When the InSe(0001) (R3m)/Y2SiO5(10-1) (C2/c) interface is calculated with r2SCAN+rVV10, the work of separation is 0.293 J/m2, the shortest interatomic distance across the interface is 3.01 Å and the dipole potential step across the interface is -0.475 eV.
When amorphous Al0.8Si0.2O1.6 on 4H-SiC is calculated with r2SCAN with hybrid band edges (remark: a learned potential made the glass), the valence band offset (barrier for holes from 4H-SiC into Al0.8Si0.2O1.6) is 3.10 eV.
When the Ta(110) (Im-3m)/IrF3(11-20) (R-3c) interface, coincidence cell 3 is calculated with r2SCAN+rVV10 (remark: this method failed a lab check: work of separation), the work of separation is 5.64 J/m2.
We ran r2SCAN+rVV10 with HSE06 band edges on IrAs3(100) (Im-3) deposited on BaSnO3(100) (Pm-3m) and found that its ΔEv (IrAs3 relative to BaSnO3) is 3.16 eV and its ΔEc (IrAs3 relative to BaSnO3) is 1.31 eV.
When the Nb3Pt(100) (Pm-3n)/TeO2(100) (P41212) interface is calculated with r2SCAN+rVV10, the shortest interatomic distance across the interface is 1.85 Å and the dipole potential step across the interface is 0.279 eV.
When SrCaSn(001) (Pnma) deposited on FeS2(100) (Pa-3) is calculated with r2SCAN+rVV10 with HSE06 band edges, the ΔEv (SrCaSn relative to FeS2) is 1.63 eV and the ΔEc (SrCaSn relative to FeS2) is 0.00542 eV.
We ran r2SCAN+rVV10 with HSE06 band edges on Bi2In4S9(101) (P21/m) deposited on ThCu2P2(0001) (P-3m1) and found that its ΔEv (Bi2In4S9 relative to ThCu2P2) is -1.84 eV and its ΔEc (Bi2In4S9 relative to ThCu2P2) is 0.116 eV.
We ran r2SCAN+rVV10 on the Ti2GaN(0001) (P63/mmc)/OsAs2(010) (Pnnm) interface (remark: this method failed a lab check: work of separation) and found that its work of separation is 4.49 J/m2.